crystal  symmetry  case  theory  theoretical band gap [eV]
silicon tetrabromide  I-43m  at 0.5 GPa  revM06  7.20